Calculated properties

compound, system, theory, remark, sum of the two in-plane components of the infrared intensity per cell [km/mol]
a-SiO2 surface at a coverage of 4.1 OH/nm², "band of the antisymmetric C-H stretch of CH2 bonded to C and N (the higher in wavenumber of 2 such; one mode per cell) at the reacting site before the step O-H* + (O)2Hf(NEtMe)2* → (O)3Hf(NEtMe)* + HNEtMe (earlier: Hf(NEtMe)4 binds at O-H and loses NEtMe as HNEtMe, then the grafted group loses NEtMe as HNEtMe to another O-H), in-plane cell area of 1.5 nm²", PBEsol, "not checked against measurements; one small patch, and a learned potential made the glass; rough, from few k-points", 17